Task: estimate the HSE06 result for CaBi₂TiO₆ (No. 146) (external pressure of 4 GPa).
Answer: V/N 14 Å3/atom